Calculated properties

According to SevenNet-l3i5 (machine-learned potential), monoclinic BaGa2MgSb4Sr (space group Cm) (remark: doubtful: it relaxed to a cell whose proportions differ from the given one's by over 8%) has a volume of 29.8 Å³ per atom.
According to r2SCAN meta-GGA, TaCo3Si5 (space group Imm2) has a volume of 13.4 Å³ per atom.